Calculated properties

compound	space group	functional	remark	formation enthalpy [eV atom⁻¹]	experiment
monoclinic ordered In0.6Ga0.4P0.4As0.6	Cm	r2SCAN	-	-0.4	-
tetragonal GaNiAuPt	P4/nmm	r2SCAN	doubtful: it includes the strain energy of another functional's geometry	-0.2	-
monoclinic AuCo3Hf4	Pm	LDA	doubtful: it includes the strain energy of another functional's geometry	-0.5	-
rhombohedral Hg3PbSTe3	R3m	LDA	-	-0.1	-
trigonal PtTaSe4	P-3m1	RPA@r2SCAN	-	-0.6	-
1T-platinum disulfide	-	RPA@r2SCAN	-	-0.5	formation enthalpy = -110.5 kJ/mol (298 K)
Ba3PbO4	Amm2	r2SCAN	-	-2.5	-
PtGa2SnO6	R3	HSE06	-	-1.1	-
rhombohedral Cu7Ag	R-3m	SevenNet-l3i5 (machine-learned potential)	-	0.1	-
tetragonal Ag4S3	I4_1/amd	r2SCAN	-	0.0	-
hexagonal InTi4C2O	P-6m2	MACE-MPA-0 (machine-learned potential)	-	-1.2	-
Cs2TaOBr5	I4mm	PBEsol	-	-1.8	-
tetragonal BiScZn	P4/nmm	SCAN	doubtful: it includes the strain energy of another functional's geometry	-0.4	-
monoclinic PS2	C2	PET-MAD-S 1.6+D3(BJ) (machine-learned potential)	-	-0.2	-
tetragonal AlHgZr2	I4/mmm	PET-OMat-S (machine-learned potential)	-	-0.3	-
tetragonal ScLuSb	I4/mmm	PET-OMat-S (machine-learned potential)	-	-0.8	-